Computed values

Crystal; Symmetry; Case; Functional; Mean radial displacement of the defect's first coordination shell (positive outward) [Å]; Largest displacement of a host atom [Å]
Y3Zn9Al2; C2/m; neutral Y-on-Al antisite, 28-atom cell; DFT (r2SCAN); 0.123; 0.218
Nb5Mo4Cu intermetallic; P4/mmm; neutral Cu-on-Mo antisite (CuMo) (8-fold site), 40-atom cell; DFT (r2SCAN); 0.015; 0.060
TiHf2GeO8; P2; neutral vacancy on the Hf sublattice (VHf) (site 2 of 2), 36-atom cell; hybrid DFT (HSE06); 0.265; 0.850
magnesium chromium gallium sulfide MgCrGaS4; Imma; neutral vacancy on the Cr sublattice (VCr), 28-atom cell; DFT (r2SCAN); 0.142; 0.262
ordered Cs1.5Rb0.5Te; P-4m2; neutral vacancy on the Cs sublattice (VCs) (site 1 of 3), 24-atom cell; DFT (r2SCAN); 0.133; 0.229
Au3Cu5Sn8 intermetallic; P-3m1; neutral vacancy on the Sn sublattice (VSn) (site 4 of 4), 48-atom cell; DFT (r2SCAN); -0.010; 0.076
La2Ru3Fe intermetallic; R-3m; neutral La-on-Fe antisite (LaFe), 24-atom cell; DFT (PBEsol); 0.113; 0.116
Y4AsP2; P21/m; neutral vacancy on the P sublattice (VP), 28-atom cell; DFT (r2SCAN); -0.017; 0.278
scandium iridium oxide Sc2Ir2O7; Fd-3m; neutral vacancy on the O sublattice (VO) (next to 4 Sc), 44-atom cell; DFT (r2SCAN); 0.172; 0.261
IrPt intermetallic; P4/nmm; neutral vacancy on the Pt sublattice (VPt), 32-atom cell; DFT (r2SCAN); -0.057; 0.091
Na2HgSe2; I4/mmm; neutral Hg vacancy, 25-atom cell; DFT (PBEsol); -0.052; 0.187
SrMg2ScAu4 intermetallic; R-3m; neutral Sc-on-Au antisite (ScAu) (4-fold site), 32-atom cell; DFT (PBEsol); -0.113; 0.454